Calculated properties

At the r²SCAN level, an In atom (bonded to 5 O; 3.41 Å from the defect) at interstitial H (charge -1; as H on metal; nearest metals Zn at 1.7 Å, In at 1.9 Å, In at 3.4 Å, Zn at 3.5 Å and Ga at 3.5 Å) in low-density a-InGaZnO₄ (ρ = 4.75 g/cm³) (remark: such values missed their lab check, which had only other elements; a learned potential made the glass; usually not the lowest form at this charge; includes a lasting rearrangement of the glass) shows a quadrupole coupling C_Q of ¹¹⁵In of 402 MHz and a field-gradient asymmetry η of 0.50.